Simulation summary

Fe2CrS4 (Cm, No. 8) by MACE-MPA-0 (machine-learned potential) => mean atomic volume 14.2 Å³/atom
TaCrCa2O6 (C2/m, No. 12) by DFT-r2SCAN => cell length a 9.442 Å, unit cell dimension b 5.486 Å, c 5.495 Å, crystallographic density D_x 5.854 g/cm^3, mean nearest-neighbour distance 2.049 Å, interaxial angle β in the conventional cell 125.4 °
SnIrTiLi (F-43m, No. 216) by DFT-r2SCAN => lowest optical phonon frequency at Γ (imaginary shown as negative) 167.8 cm^-1
Ag5FCl4 (I4/mmm, No. 139), +2.4% biaxial strain parallel to (001) by PBE0 => calculated band gap 2.63 eV
Y3Cu2Pd2Ga4 (Cm) by DFT-PBEsol => density of electronic states g(E) within roughly 0.4 eV on either side of the Fermi level 0.593 states/eV per atom
Sc6Si2BC (C2/m, No. 12) by DFT-r2SCAN => crystallographic density D_x 3.202 g/cm^3, mean nearest-neighbour distance 2.426 Å, cell length a 11.71 Å, unit cell dimension b 3.487 Å, c 8.863 Å, interaxial angle β in the conventional cell 90.98 °
AlRuZr4C2 (P-6m2, No. 187), at 8 gigapascals by WC => density of electronic states g(E) within roughly 0.2 eV on either side of the Fermi level 0.600 states/eV per atom
CsIrF6 (R-3m), +1.5% uniaxial strain along [0001] by HSEsol => max. atomic spin moment m_s 1.383 μ_B
AlFe2Cr (F-43m, No. 216) by DFT-PBEsol (remark: doubtful) => B_0 174 GPa
FeCo3 (I4/mmm) by SevenNet-l3i5 (machine-learned potential) (remark: without LO-TO splitting) => maximum zone-center phonon frequency (no LO-TO splitting) 274 cm^-1
SnInSc (Cmcm, No. 63) by PET-MAD-S 1.6 (machine-learned potential) => lowest optical phonon frequency at Γ (imaginary shown as negative) 41.07 cm^-1
C6Br3F3 (C2/c, No. 15) by r2SCAN+D3(BJ) => cell length a 10.10 Å, unit cell dimension b 12.91 Å, c 7.065 Å, crystallographic density D_x 3.030 g/cm^3, mean nearest-neighbour distance 1.487 Å, interaxial angle β in the conventional cell 118.7 °
Cu3Co2Mo3 (R32, No. 155) by MACE-MPA-0 (machine-learned potential) => B_0 222 GPa
GaRu2ErC (Cmcm, No. 63) by DFT-HSE06 (remark: doubtful: the cells may be in different spin or electronic states, so their differences needn't come from the stated change) => density of electronic states g(E) within roughly 0.2 eV on either side of the Fermi level 0.432 states/eV per atom
CaMgAuSi2 (I-4m2) by r2SCAN-L => calculated band gap 0.00 eV
SnCaCl4 (C2/m, No. 12), +1.2% biaxial strain parallel to (100) by DFT-HSE06 => calculated minimum vertical band gap 3.940 eV